DFT results

| compound | case | theory | remark | ¹⁷O QCC (C_Q) [MHz] |
|---|---|---|---|---|
| amorphous InGaZnO4 | O atom (bonded to 1 In, 1 Ga and 1 Zn; 2.82 Å from the defect) at an O vacancy (charge +2; the missing O was bonded to 2 In and 1 Ga; nearest metals In at 2.3 Å, In at 2.5 Å, Ga at 3.0 Å, In at 3.2 Å and Ga at 3.4 Å) | LAK on r2SCAN geometries | such values missed their lab check; a learned potential made the glass | 5.00 |